Q: What does LAK on r²SCAN geometries give for an In atom (bonded to 6 O at 2.05 to 2.42 Å) in low-density amorphous InGaZnO4 (5.24 g/cm³) (non-defective cell, melt-quench realization 5) (remark: such values missed their lab check, which had only other elements; a learned potential made the glass)?
A: The indium-115 quadrupolar coupling C_Q is -269 MHz.